{"compound": "ordered Sn0.5Si0.5O2", "space_group": "Cmmm, orthorhombic", "system": "[100] axis strained uniaxially by +0.5%", "method": "DFT (r2SCAN)", "E_strain [meV per atom]": 0.281, "uniaxial stress (tension positive) [GPa]": 2.158}
{"compound": "Nb2W3C2N3", "space_group": "P-6m2", "system": "-1% biaxial strain in the (0001) plane", "method": "MACE-MPA-0 (machine-learned potential)", "E_strain [meV per atom]": 4.361, "direction-averaged in-plane stress σip (positive for tension) [GPa]": -7.014}
{"compound": "PtS4Sn", "space_group": "Imma, orthorhombic", "system": "under +3% shear between [100] and [010]", "method": "PET-OMAD-S (machine-learned potential)", "E_strain [meV per atom]": 1.255, "shear stress τ [GPa]": 0.595}
{"compound": "AgTaW3", "space_group": "Cm, monoclinic", "system": "[001] axis strained uniaxially by -2%", "method": "PET-OMAD-S (machine-learned potential)", "E_strain [meV per atom]": 7.188, "uniaxial stress (tension positive) [GPa]": -7.271}
{"compound": "ordered Ga1.5Al0.5O3", "space_group": "Cm, monoclinic", "system": "[010] axis strained uniaxially by -2%", "method": "PET-MAD-S 1.6 (machine-learned potential)", "E_strain [meV per atom]": 4.029, "uniaxial stress (tension positive) [GPa]": -6.241}
{"compound": "AsGaInSb", "space_group": "Pmm2, orthorhombic", "system": "under +4.5% shear between [100] and [010]", "method": "PET-OMat-S (machine-learned potential)", "E_strain [meV per atom]": 3.299, "shear stress τ [GPa]": 0.776}
{"compound": "ordered Mg0.75Zn0.25O", "space_group": "R-3m, rhombohedral", "system": "[0001] axis strained uniaxially by +0.5%", "method": "DFT-PBEsol", "E_strain [meV per atom]": 0.225, "uniaxial stress (tension positive) [GPa]": 1.494}
{"compound": "As3Ga6P2Sb", "space_group": "Cm, monoclinic", "system": "under +4.5% shear between [100] and [010]", "method": "SevenNet-l3i5 (machine-learned potential)", "E_strain [meV per atom]": 3.915, "shear stress τ [GPa]": 1.191}
{"compound": "szomolnokite (FeH2O5S)", "space_group": "C2/c, monoclinic", "system": "under +1.5% shear between [100] and [010]", "method": "SevenNet-0 (machine-learned potential)", "remark": "not the ground state", "E_strain [meV per atom]": 0.175, "shear stress τ [GPa]": 0.354}
{"compound": "LiAg7", "space_group": "Fm-3m", "system": "+1.6% uniaxial strain along [110], other dimensions held", "method": "GFN1-xTB (tight binding)", "E_strain [meV per atom]": 1.770, "uniaxial stress (tension positive) [GPa]": 1.838}
{"compound": "O6TiV3", "space_group": "R3, rhombohedral", "system": "+1% isotropic strain within the (0001) plane", "method": "MACE-MPA-0 (machine-learned potential)", "E_strain [meV per atom]": 1.909, "direction-averaged in-plane stress σip (positive for tension) [GPa]": 2.837}
{"compound": "Ti6AlSiC4", "space_group": "P-6m2", "system": "-0.75% biaxial strain in the (0001) plane", "method": "MACE-MPA-0 (machine-learned potential)", "E_strain [meV per atom]": 1.950, "direction-averaged in-plane stress σip (positive for tension) [GPa]": -3.420}